Within DFT (r2SCAN), intermetallic Ti2Nb5Ru (Pbam, no. 55) is found to have an imaginary part of the dielectric constant due to interband transitions at 3 eV of 19 and an imaginary part of the dielectric constant due to interband transitions at 5 eV of 14.
Mg3Ni20P6 (magnesium nickel phosphide) (Fm-3m, no. 225) was studied in DFT (r2SCAN), where its imaginary part of the dielectric constant due to interband transitions at 3 eV equals 12 and its imaginary part of the dielectric constant due to interband transitions at 5 eV equals 6.3.
ScCo2NiB (scandium cobalt nickel boride) (P4/mmm, no. 123) was studied in DFT (r2SCAN), where its imaginary part of the dielectric constant due to interband transitions at 0.5 eV equals 36, its imaginary part of the dielectric constant due to interband transitions at 0.75 eV equals 33, its imaginary part of the dielectric constant due to interband transitions at 1 eV equals 26, its imaginary part of the dielectric constant due to interband transitions at 1.25 eV equals 25, its imaginary part of the dielectric constant due to interband transitions at 1.5 eV equals 30 and its imaginary part of the dielectric constant due to interband transitions at 2 eV equals 23.
Within DFT (r2SCAN), WCrB2 (Amm2) is found to have an imaginary part of the dielectric constant due to interband transitions at 0.5 eV of 108, an imaginary part of the dielectric constant due to interband transitions at 0.75 eV of 67, an imaginary part of the dielectric constant due to interband transitions at 1 eV of 45, an imaginary part of the dielectric constant due to interband transitions at 1.25 eV of 29, an imaginary part of the dielectric constant due to interband transitions at 1.5 eV of 24 and an imaginary part of the dielectric constant due to interband transitions at 2 eV of 22.
Within DFT (r2SCAN), La6C2NSe3 (C2/m, no. 12) is found to have an imaginary part of the dielectric constant due to interband transitions at 3 eV of 4.8 and an imaginary part of the dielectric constant due to interband transitions at 5 eV of 7.7.
intermetallic Ir2AgZn3 (Cmmm, no. 65) was studied in DFT (r2SCAN), where its imaginary part of the dielectric constant due to interband transitions at 0.5 eV equals 28, its imaginary part of the dielectric constant due to interband transitions at 0.75 eV equals 25, its imaginary part of the dielectric constant due to interband transitions at 1 eV equals 29, its imaginary part of the dielectric constant due to interband transitions at 1.25 eV equals 24, its imaginary part of the dielectric constant due to interband transitions at 1.5 eV equals 22 and its imaginary part of the dielectric constant due to interband transitions at 2 eV equals 22.
Within DFT (r2SCAN), intermetallic YMnRh2 (Fm-3m, no. 225) is found to have an imaginary part of the dielectric constant due to interband transitions at 3 eV of 11 and an imaginary part of the dielectric constant due to interband transitions at 5 eV of 7.9.
intermetallic CaMgNi (P-62m, no. 189) was studied in DFT (r2SCAN), where its imaginary part of the dielectric constant due to interband transitions at 0.5 eV equals 75, its imaginary part of the dielectric constant due to interband transitions at 0.75 eV equals 49, its imaginary part of the dielectric constant due to interband transitions at 1 eV equals 46, its imaginary part of the dielectric constant due to interband transitions at 1.25 eV equals 31, its imaginary part of the dielectric constant due to interband transitions at 1.5 eV equals 23 and its imaginary part of the dielectric constant due to interband transitions at 2 eV equals 17.
Within DFT (r2SCAN), NbV6Sn6 (P6/mmm) is found to have an imaginary part of the dielectric constant due to interband transitions at 3 eV of 14 and an imaginary part of the dielectric constant due to interband transitions at 5 eV of 15.
Within DFT (r2SCAN), TaMo4Si3 (tantalum molybdenum silicide) (I4/mcm, no. 140) is found to have an imaginary part of the dielectric constant due to interband transitions at 3 eV of 16 and an imaginary part of the dielectric constant due to interband transitions at 5 eV of 12.
Within DFT (r2SCAN), Cu5ZnGe (copper zinc germanide) (Cmmm, no. 65) is found to have an imaginary part of the dielectric constant due to interband transitions at 3 eV of 9.6 and an imaginary part of the dielectric constant due to interband transitions at 5 eV of 6.6.
Within DFT (r2SCAN), LaSc2Al (P4/mmm) is found to have an imaginary part of the dielectric constant due to interband transitions at 0.5 eV of 57, an imaginary part of the dielectric constant due to interband transitions at 0.75 eV of 58, an imaginary part of the dielectric constant due to interband transitions at 1 eV of 47, an imaginary part of the dielectric constant due to interband transitions at 1.25 eV of 37, an imaginary part of the dielectric constant due to interband transitions at 1.5 eV of 29 and an imaginary part of the dielectric constant due to interband transitions at 2 eV of 22.